First-principles data

gaseous SiH2(NsBu2), name: (di-sec-butylamido)dihydridosilicon by G0W0@ωB97X-D3(BJ)//ωB97X-D3(BJ) (remark: not checked against measurements) => binding energy of occupied level 25 (counted from the highest, with levels of like energy grouped) 23.2 eV, binding energy of occupied level 26 (counted from the highest, with levels of like energy grouped) 24.3 eV, binding energy of occupied level 27 (counted from the highest, with levels of like energy grouped) 25.3 eV, binding energy of occupied level 28 (counted from the highest, with levels of like energy grouped) 27.8 eV
gaseous SiEt(NMe2)2, name: bis(dimethylamido)(ethyl)silicon by G0W0@ωB97X-D3(BJ)//ωB97X-D3(BJ) (remark: not checked against measurements) => binding energy of occupied level 25 (counted from the highest, with levels of like energy grouped) 27.8 eV